ferroelectric orthorhombic HfO2, C_O-Si_Hf complex, charge +4, at a 4-fold site of O, C1 symmetry, local vibrational mode: the highest of 5, mainly a stretch of O-C
functional: HSE06 at r2SCAN's lattice
remark: its lab check passed, but had no case like this
ω_harm: 1498 1/cm

β-Ga2O3, C_O-S_O complex, charge +1, spin 1/2, on the O site with 3 Ga at a mean 1.91 Å and the O site with 3 Ga at a mean 1.91 Å, about C1 symmetry, nucleus: C with 1 S at 1.75 Å and 2 Ga at 1.94 to 2.02 Å, part of the defect and with the most spin
functional: DFT-HSE06
remark: this charge is never the stable one
isotropic ¹³C hyperfine coupling constant: 80.6 MHz
anisotropic ¹³C HFC A_aniso (A∥ = A_iso + 2A_aniso): 60.3 MHz
spin density integrated over the atom's Voronoi cell: 0.654 electrons
s contribution to the site's PAW-sphere spin magnetisation: 0.023 electrons
l = 1 component of the spin population in the atom's PAW sphere: 0.334 electrons

clean (0001) facet of α-phase Al2O3, ordered monolayer of the phosphonic acid C6H2F5O3P (R-PO(OH)2 → RPO3H* + H*, R = pentafluorophenyl, H* on a surface anion), areal density 3.41 nm⁻², 2-molecule supercell
functional: r2SCAN+rVV10 on rev-vdW-DF2 geometries
remark: not checked against measurements; protons moved, so the layer isn't quite the equation's product; includes a rearrangement of the surface
ΔE_rxn per molecule (vs uncoated surface + gas, negative if favourable): -4.31 eV

reaction Ru(cyclo[CH2CHCHCHCHCH])(PhEt)* → Ru(PhEt)* + cyclo[CH2CHCHCHCHCH]* on Ru(0001), PhEt: ethylbenzene
functional: harmonic transition-state theory on RPBE//rev-vdW-DF2
remark: an adsorbate's ring lies on the surface, and has nearly left its metal; only an estimate, as no saddle converged
log10 kf(200 °C) in s⁻¹: 11.4
log10 kf(300 °C) in s⁻¹: 11.8
log10 kf(400 °C) in s⁻¹: 12.1

S-substitutional Al in freestanding ML 1T-HfS2
functional: rev-vdW-DF2
remark: such values missed their lab check
charge-state transition level (+2/+1) referenced to the VBM: 0.62 eV
charge-state transition level (+2/+1) under the CBM: 0.60 eV
ε(+2/+1) − E_vac: -5.90 eV

O interstitial near the SiO2/GaN(1-100) interface, on the a-SiO2 side, 0.5 Å from interface 1, bonds to Si: 2 at charge 0, 2 at charge -2
functional: DFT-r2SCAN
remark: one site in one model; shallow levels aren't counted; the defect moves or rebonds away from this site
lowest-energy charge state with the Fermi level at the GaN valence band edge: 0.00 e
stable defect charge state at EF = EC of GaN: -2 e

bare Co(0001), surface Co atom (bonded to 9 Co, and to O of the adsorbate; 0.1 Å above the adsorbate-free surface's top heavy atom) beside intact adsorbed H2O2, coverage 1.19 per nm²
functional: RPBE ΔSCF on r2SCAN+rVV10 geometries
remark: at best metastable, as a reacted form is lower; about the mean of a spin-split line
EB(Co 2p3/2) − EB(substrate Co 2p3/2): -0.11 eV

hydroxylated α-cristobalite SiO2(101) (single silanols, 4.9 OH/nm²), band of the Si-O stretch of O bonded to Hf and Si (mixed with the Hf-O stretch of O bonded to Hf and Si; one mode per cell) at the reacting site after the step O-H* + Hf(OiPr)4 → O-Hf(OiPr)3* + iPrOH, simulation cell of 1.6 nm²
functional: DFT-PBEsol
remark: not checked against measurements; another conformer than in r2SCAN+rVV10; the product may have lower forms; rough, from few k-points
absolute IR intensity A per cell (E ∥ surface, both directions summed): 110 km/mol

dissociation of SiBrI3* into SiI3* and Br* on Si-terminated hexagonal MoSi2(10-11)
functional: harmonic transition-state theory on RPBE//rev-vdW-DF2
remark: the surface itself rearranges; an adsorbate has partly split
log10 of the reverse rate constant in s⁻¹ at 300 °C, per site at unit coverages: -0.8

amorphous In-Zn oxide (In:Zn = 5:1), O atom (bonded to 3 In and 1 Zn; 3.90 Å from the defect) at interstitial H (charge -1; as H on metal; nearest metals In at 1.8 Å, In at 2.3 Å, In at 2.5 Å, In at 3.1 Å and In at 3.1 Å)
functional: LAK on r2SCAN geometries
remark: such values missed their lab check; a learned potential made the glass; usually not the lowest form at this charge; includes a lasting rearrangement of the glass
electric quadrupole coupling constant C_Q of the O-17 nucleus: 3.42 MHz

I-covered W(110) at a coverage of 10.6 I atoms/nm², starting from the clean surface, cell area 0.85 nm²
functional: r2SCAN+rVV10
remark: a rebuilt layer, which a real surface needn't reach; from a provisional projection
mean ICOHP per I-W bond, added I with 1 W neighbors: -2.09 eV
mean BO(I–W) by ICOBI, added I bonded to 1 W: 0.47

amorphous Ga-Zn oxide (Ga:Zn = 2:1), Ga atom (neighbours O at 1.83, 1.84 and 1.87 Å; H at 1.59 Å; nearest metal Ga at 2.90 Å; 1.59 Å from the defect) at an O vacancy holding one H (charge +1; as H on metal; the missing O was bonded to 2 Ga and 1 Zn; nearest metals Ga at 1.7 Å, Zn at 2.0 Å, Ga at 2.5 Å, Zn at 2.9 Å and Ga at 3.1 Å)
functional: DFT-r2SCAN
remark: not checked against measurements; a learned potential made the glass; includes a lasting rearrangement of the glass; without the cell's charged background, about 0.2 eV higher per unit of positive charge; with the core hole its sign may differ
Ga 1s BE shift (initial state only) vs. mean Ga BE of the defect-free film: 0.00 eV
initial-state gallium 1s core-electron binding energy minus that of the same atom without the defect: 0.19 eV

substitutional K on the Ta site in amorphous Ta4N, avg. over sites
functional: DFT-r2SCAN
remark: a learned potential made the glass
net atomic charge of K from Bader analysis: 0.48 e
Bader atomic volume of K: 13.8 Å3
magnetic moment of K: 0 μ_B
d_min(K–X), X = any neighbouring atom: 2.46 Å

amorphous In-Zn oxide (In:Zn = 1:2), O atom (of a hydroxyl; neighbours Zn at 2.07 Å (which has 4 O), Zn at 2.09 Å (4 O), Zn at 2.20 Å (4 O); H at 0.976 Å; 0.98 Å from the defect) at interstitial H (charge -1; as a hydroxyl; nearest metals Zn at 2.5 Å, Zn at 2.6 Å, Zn at 2.6 Å, In at 2.7 Å and In at 2.7 Å)
functional: LAK ΔSCF on r2SCAN geometries
remark: a learned potential made the glass; it may ionize in a larger cell; metals trap two of the electrons, and in HSE06 such forms are almost never as stable as charge +1; includes a lasting rearrangement of the glass; without the cell's charged background, about 0.2 eV higher per unit of positive charge
XPS chemical shift ΔEb of the O 1s level relative to its mean in the defect-free film: 1.57 eV

the reaction RhCl(CO)2(g) + 2 Al(CH3)3(g) → RhAl(s) + Al(CH3)2Cl(g) + 2 CO(g) + 4 CH3(g)
functional: rev-vdW-DF2
remark: this method missed its lab check, putting depositions too far uphill
reaction energy (electronic): 4.29 eV
thermodynamic driving force as ΔG of reaction at 200 °C, each gas at 1 bar: 1.46 eV
thermodynamic driving force as ΔG of reaction at 300 °C, each gas at 1 bar: 0.95 eV
thermodynamic driving force as ΔG of reaction at 400 °C, each gas at 1 bar: 0.46 eV

amorphous In-Ga-Zn oxide (In:Ga:Zn = 3:2:1), O atom (bonded to 2 In and 1 Ga at 1.83 to 2.20 Å), defect-free, quenched sample 5
functional: r2SCAN with semicore states
remark: such values missed their lab check; a learned potential made the glass
electric quadrupole coupling constant C_Q of the O-17 nucleus: 5.10 MHz